Simulation summary

When the Al_Ti⁰ defect (next to 3 Al, 3 Ni, 5 Ru and 3 Ti) in Ti₂Ru₂NiAl in P3m1, No. 156 (36-atom cell) is calculated with r2SCAN, the average nearest-neighbor outward relaxation at the defect site is -0.007 Å and the maximum host-atom displacement is 0.027 Å.
We ran r2SCAN on the V_Te⁰ defect in ZnCr₂Te₄ in Fd3̄m, No. 227 (28-atom cell) and found that its average nearest-neighbor outward relaxation at the defect site is 0.292 Å and its maximum host-atom displacement is 0.716 Å.
We ran PBEsol on a neutral Ta vacancy in TaGe2 in P3112 (27-atom cell) and found that its average nearest-neighbor outward relaxation at the defect site is -0.058 Å and its maximum host-atom displacement is 0.142 Å.
We ran r2SCAN on a neutral N vacancy in Li7AuN2 in Cmmm (40-atom cell) and found that its average nearest-neighbor outward relaxation at the defect site is 0.179 Å and its maximum host-atom displacement is 0.295 Å.
We ran r2SCAN on the In_As⁰ defect (site 1 of 4) in In₃GaAs₄ in P3m1, No. 156 (32-atom cell) and found that its average nearest-neighbor outward relaxation at the defect site is 0.123 Å and its maximum host-atom displacement is 0.158 Å.
When the Sc_Ir⁰ defect in Sc₂IrCu in P4/mmm, No. 123 (32-atom cell) is calculated with r2SCAN, the average nearest-neighbor outward relaxation at the defect site is 0.121 Å and the maximum host-atom displacement is 0.152 Å.
We ran r2SCAN on the V_Si⁰ defect in Sr₂Mg₂SiGe in P4mm, No. 99 (24-atom cell) and found that its average nearest-neighbor outward relaxation at the defect site is 0.004 Å and its maximum host-atom displacement is 0.091 Å.
We ran r2SCAN+D3(BJ) on a neutral Pt vacancy (site 4 of 4) in Pt4S3Te5 in P3m1 (36-atom cell) and found that its average nearest-neighbor outward relaxation at the defect site is 0.227 Å and its maximum host-atom displacement is 1.227 Å.
When the Al_Ga⁰ defect in GaAlN₂ in P4/nmm, No. 129 (32-atom cell) is calculated with r2SCAN, the average nearest-neighbor outward relaxation at the defect site is -0.033 Å and the maximum host-atom displacement is 0.039 Å.
We ran r2SCAN on the V_In⁰ defect in Ni₉In₂Sb in P4/mmm, No. 123 (48-atom cell) and found that its average nearest-neighbor outward relaxation at the defect site is -0.118 Å and its maximum host-atom displacement is 0.132 Å.
When a neutral Se vacancy (site 3 of 9) in Pt5Se9Te in P3m1 (45-atom cell) is calculated with r2SCAN+D3(BJ), the average nearest-neighbor outward relaxation at the defect site is 0.032 Å and the maximum host-atom displacement is 0.072 Å.
When a neutral P vacancy in In2Al2N3P in Pm (32-atom cell) is calculated with r2SCAN, the average nearest-neighbor outward relaxation at the defect site is -0.229 Å and the maximum host-atom displacement is 0.402 Å.